Calculated properties

With PET-OMat-S (machine-learned potential), we obtain for cobalt silicide (Co<sub>7</sub>Si) in #225 a formation energy of -0.1 eV atom⁻¹.
Calculations on lanthanum titanium oxide (La<sub>4</sub>Ti<sub>3</sub>O<sub>12</sub>) in #148 (-2% (11-20) biaxial strain) with r²SCAN yield a hole conductivity effective mass (directional harmonic mean) of 1.213 m_0, a ΔE vs. the undeformed cell of 10.23 meV atom⁻¹ and a mean in-plane stress σ<sub>∥</sub> (positive = tensile) of -6.566 GPa.
With LDA, we obtain for hexagonal WC (uniaxially strained by +1.2% along [1-100]) an average DOS within approximately ±0.2 eV of the Fermi level of 0.152 states/eV per atom, a mean carrier speed at the Fermi energy of 5.446 10⁵ m/s, a ΔE vs. the undeformed cell of 2.746 meV atom⁻¹ and a tension-positive uniaxial stress of 7.417 GPa.
With PBEsol+DMFT, we obtain for LiTi2C in R-3m a calculated E<sub>gap</sub> of 0.0 eV.
Calculations on barium nickel silicide (BaNi<sub>3</sub>Si) in #129 with SevenNet-0 (machine-learned potential) yield a lowest zone-center optical phonon frequency (negative if imaginary) of -37.54 cm⁻¹.
With LDA, we obtain for Cu3Au-type PtCu<sub>3</sub> (+2% (110) biaxial strain) (remark: doubtful) a mean carrier speed at the Fermi energy of 5.298 10⁵ m/s.
With HSE, we obtain for In<sub>2</sub>Al<sub>3</sub>AsSb<sub>4</sub> in #8 (keeping the Ga<sub>2</sub>Al<sub>3</sub>AsSb<sub>4</sub> lattice) a calculated direct gap E<sub>g</sub>,dir of 1.580 eV.
With GGA-PBEsol, we obtain for ruthenium silicide (Ru<sub>2</sub>Si) in #225 a K<sub>0</sub> of 239 GPa.
Calculations on FeOF in P41212 with r²SCAN (remark: not the ground state) yield a total magnetic moment per atom of 1.7 μ_B/atom.
With r²SCAN, we obtain for Co4PtAl5 in P4/mmm (+0.8% biaxial strain in the (001) plane) an average DOS within approximately ±0.2 eV of the Fermi level of 0.335 states/eV per atom, a ΔE vs. the undeformed cell of 1.434 meV atom⁻¹ and a mean in-plane stress σ<sub>∥</sub> (positive = tensile) of 2.363 GPa.
With PET-OMAD-S+D3(BJ) (machine-learned potential), we obtain for magnesium cadmium zinc selenide (MgCd<sub>2</sub>ZnSe<sub>4</sub>) in #1 (remark: without LO-TO splitting) a maximum zone-center phonon frequency (no LO-TO splitting) of 301 cm⁻¹.
With LDA, we obtain for CrS in P63/mmc a total magnetic moment per atom of 0.0 μ_B/atom.
Calculations on ordered Sn<sub>0.5</sub>Ge<sub>0.5</sub>N in #166 with GGA-PBEsol yield a mean atomic volume of 14 Å3/atom.
Calculations on molybdenum vanadium telluride (MoV<sub>2</sub>Te<sub>4</sub>) in #12 with GGA-PBEsol (remark: doubtful) yield a formation energy of -0.2 eV atom⁻¹.
Calculations on C<sub>2</sub>H<sub>6</sub>Hg in #14 (at 2 gigapascals) with HSE06+D3 yield a calculated E<sub>gap</sub> of 4.9 eV.
With HSE, we obtain for magnesium carbide (MgC<sub>2</sub>) in #136 (+1.5% biaxial strain parallel to (110), zero out-of-plane strain) a calculated E<sub>gap</sub> of 3.9 eV.